Computed values

Q: What does PBE+D3(BJ) give for a two-dimensional (2D) nanosheet of bismuth telluride (double layer, interlayer rotation 180°, Te–Te eclipsed across the interface)?
A: The electron affinity is 4.3 eV.